Calculated properties

## wurtzite CoO(0001) with 5.7 bridging OH per nm² (a model of cobalt's native oxide) versus amorphous SiO2 with 4.1 OH per nm², initial uptake of (cyclopentadienyl)trimethoxohafnium with no inhibitor, precursor at 10 Pa
transition-state theory on optB88-vdW//r²SCAN+rVV10 (no better than guessing on published processes) results
remark: r2SCAN+rVV10 missed its lab check on sticking probabilities; first steps on ideal surfaces, not a film's selectivity; one patch of a glass that a learned potential made; the slab has a lower form; this approach missed its lab check on selectivity; this method nearly closes the oxide's gap
log₁₀ of the uptake selectivity ratio, oxidized Co over SiO<sub>2</sub>, at 150 °C: 0.0
log₁₀ of the uptake selectivity ratio, oxidized Co over SiO<sub>2</sub>, at 250 °C: 0.0
log₁₀ of the uptake selectivity ratio, oxidized Co over SiO<sub>2</sub>, at 350 °C: 0.1